We ran DFT (r2SCAN) on NbRuB (space group Pmma, #51) and found that its electrons per atom (filled shells, Nb 4d) is 4.0, its band centre from the Fermi level (filled shells, Nb 4d) is -3.59 eV, its electrons per atom (filled shells, Ru 4d) is 7.2, its band centre from the Fermi level (filled shells, Ru 4d) is -3.59 eV, its electrons per atom (filled shells, B 2p) is 2.5 and its band centre from the Fermi level (filled shells, B 2p) is -4.47 eV.

When NbRhPdPt (space group I-4m2, #119) is calculated with DFT (r2SCAN), the electrons per atom (filled shells, Nb 4d) is 4.0, the band centre from the Fermi level (filled shells, Nb 4d) is -3.11 eV, the electrons per atom (filled shells, Rh 4d) is 8.3, the band centre from the Fermi level (filled shells, Rh 4d) is -2.57 eV, the electrons per atom (filled shells, Pd 4d) is 9.2 and the band centre from the Fermi level (filled shells, Pd 4d) is -3.42 eV.

When La<sub>4</sub>Ag<sub>3</sub>Ga (space group P4/mmm, #123) is calculated with DFT (r2SCAN), the electrons per atom (filled shells, La 5d) is 2.2, the band centre from the Fermi level (filled shells, La 5d) is -1.77 eV, the electrons per atom (filled shells, La 4f) is 0.1, the band centre from the Fermi level (filled shells, La 4f) is -1.36 eV, the electrons per atom (filled shells, Ag 4d) is 9.7 and the band centre from the Fermi level (filled shells, Ag 4d) is -5.05 eV.

We ran DFT (r2SCAN) on Heusler Rh<sub>2</sub>MnGe (space group Fm-3m, #225) and found that its electrons per atom (filled shells, Ge 4p) is 2.9 and its band centre from the Fermi level (filled shells, Ge 4p) is -4.93 eV.

When LaCuZn (space group P-6m2, #187) is calculated with DFT (r2SCAN), the electrons per atom (filled shells, Zn 3d) is 9.9 and the band centre from the Fermi level (filled shells, Zn 3d) is -7.38 eV.

We ran DFT (r2SCAN) on Ba<sub>5</sub>Si (space group C2/m, #12) and found that its electrons per atom (filled shells, Ba 5p) is 6.0, its band centre from the Fermi level (filled shells, Ba 5p) is -14.60 eV, its electrons per atom (filled shells, Si 3p) is 4.3 and its band centre from the Fermi level (filled shells, Si 3p) is -1.22 eV.

When LaNiRhSnAs (space group P4/nmm, #129) is calculated with DFT (r2SCAN), the electrons per atom (filled shells, Rh 4d) is 8.4, the band centre from the Fermi level (filled shells, Rh 4d) is -2.42 eV, the electrons per atom (filled shells, Sn 5s) is 1.3, the band centre from the Fermi level (filled shells, Sn 5s) is -7.90 eV, the electrons per atom (filled shells, Sn 5p) is 2.7 and the band centre from the Fermi level (filled shells, Sn 5p) is -2.89 eV.

We ran r2SCAN+U on Rb2MnU3O12 (space group R-3m) and found that its electrons per atom (filled shells, U 5f) is 2.4, its band centre from the valence band top (filled shells, U 5f) is -1.98 eV, its electrons per atom (filled shells, O 2p) is 4.6 and its band centre from the valence band top (filled shells, O 2p) is -2.17 eV.